At the DFT-r2SCAN level, Zn substituting for Sn in YRh2Sn (space group P4/mmm) (1 in 8) shows a substitutional energy of -0.04 eV.
According to DFT-HSE06, vanadium incorporated on the Ta sublattice in monoclinic Al₅Zn₂Ta (space group #12) (1 out of 4) (remark: doubtful: it includes the strain energy of another functional's geometry) has a substitutional energy of 0.22 eV.
According to DFT-PBEsol, Hf incorporated on the Mn sublattice in hexagonal GaMn₃ (1 out of 18) (remark: not the ground state) has a substitutional energy of -0.11 eV.
At the DFT-PBEsol level, Ge incorporated on the Al sublattice (site 2 of 2) in monoclinic Al₂ScB₃N₆ (space group #8) (1 out of 6) shows a substitutional energy of 3.91 eV.
At the r²SCAN+D3(BJ) level, Fe incorporated on the Si sublattice in CdI2-type SiS₂ (space group #164) (1 out of 9) shows a substitutional energy of 0.92 eV.
According to MS-PBEl, O substituting for N (site 3 of 7) in Sc4In3N7 (space group Imm2) (1 in 14) (remark: doubtful: it includes the strain energy of another functional's geometry) has a substitutional energy of -2.26 eV.
According to DFT-r2SCAN, vanadium incorporated on the Hf sublattice (site 2 of 2) in trigonal Ti₃ZrHf₂N₆ (space group #156) (1 out of 8) (remark: doubtful) has a substitutional energy of 1.47 eV.
At the PET-OMAD-S (machine-learned potential) level, As substituting for Se in Zn3Se2Te (space group Imm2) (1 in 10) shows a substitutional energy of 1.57 eV.
According to r²SCAN+D3(BJ)-ATM, P substituting for Se (site 1 of 3) in Nb2W2S5Se3 (space group Pm) (1 in 6) has a substitutional energy of 1.68 eV.
At the DFT-PBEsol level, Te incorporated on the S sublattice (site 3 of 3) in wurtzite-stannite HgCu₂SiS₄ (1 out of 16) shows a substitutional energy of 1.07 eV.
According to DFT-HSE06, Ru incorporated on the Ge sublattice in half-Heusler PtTiGe (1 out of 8) (remark: doubtful: it includes the strain energy of another functional's geometry) has a substitutional energy of 4.06 eV.
According to DFT-HSE06, F incorporated on the O sublattice (site 1 of 3) in monoclinic Zn₂MnO₃ (space group #9) (1 out of 18) (remark: doubtful: it includes the strain energy of another functional's geometry) has a substitutional energy of 0.29 eV.
At the SOGGA level, Te incorporated on the P sublattice in monoclinic FePSe (space group #14) (1 out of 12) (remark: doubtful: it includes the strain energy of another functional's geometry) shows a substitutional energy of 1.32 eV.
At the PET-MAD-S 1.6 (machine-learned potential) level, Cl incorporated on the N sublattice (next to 3 Hf and 3 Zr) in rhombohedral Zr₅Hf₃N₈ (space group #166) (1 out of 16) shows a substitutional energy of 4.04 eV.
At the DFT-PBEsol level, Li substituting for Cu in Cu3Zn (space group Pm-3m) (1 in 24) shows a substitutional energy of -0.14 eV.
According to DFT-PBEsol, Fe incorporated on the Co sublattice (site 3 of 3) in rhombohedral Co₇IrSi₈ (space group #146) (1 out of 14) has a substitutional energy of 0.28 eV.
At the DFT-r2SCAN level, As incorporated on the Ge sublattice (site 2 of 2) in orthorhombic PtMo₁₂Ge₃ (space group #47) (1 out of 6) shows a substitutional energy of 0.35 eV.
At the PBEsol+D3(BJ) level, Ge incorporated on the B sublattice in orthorhombic Li₂B₂S₅ (space group #63) (1 out of 8) (remark: doubtful: it includes the strain energy of another functional's geometry) shows a substitutional energy of 1.68 eV.
According to DFT-r2SCAN, Ag incorporated on the Au sublattice (6-fold site) in orthorhombic Sn₂InAu₇Sb₂ (space group #69) (1 out of 14) has a substitutional energy of 0.56 eV.
According to MACE-MPA-0 (machine-learned potential), Bi substituting for Pb (7-fold site) in Pb3Zr2TiO9 (space group Cm) (1 in 9) has a substitutional energy of 0.51 eV.
At the DFT-PBEsol level, C substituting for N (next to 5 Ta) in Ta5MoN6 (space group P31m) (1 in 18) shows a substitutional energy of 1.18 eV.
According to DFT-HSE06, Be substituting for Ga (site 4 of 7) in Ga7P3As4 (space group Imm2) (1 in 14) has a substitutional energy of 1.20 eV.
At the PET-OMAD-S (machine-learned potential) level, Hf incorporated on the La sublattice in orthorhombic Ni₄LaSi (space group #65) (1 out of 6) shows a substitutional energy of -0.48 eV.
According to DFT-PBEsol, Pt incorporated on the Rh sublattice in tetragonal Rh₄TiMg₃ (space group #123) (1 out of 16) has a substitutional energy of -0.80 eV.